Simulation summary

amorphous In-Ga-Zn oxide (In:Ga:Zn = 1:2:1), O atom (bonded to 2 Ga and 1 Zn at 1.84 to 1.95 Å), defect-free, quenched sample 1 | r2SCAN with semicore states (remark: such values missed their lab check; a learned potential made the glass) | quadrupole coupling C_Q of ¹⁷O 4.99 MHz